| Crystal | Symmetry | System | Method | Formation energy [eV] |
|---|---|---|---|---|
| tetragonal Al11 Nb1 Ti4 | P4mm | neutral vacant Ti site (Va_Ti) (site 4 of 4), relative to the pure elements, supercell of 64 atoms | r2SCAN+D3(BJ)-ATM | 2.14 |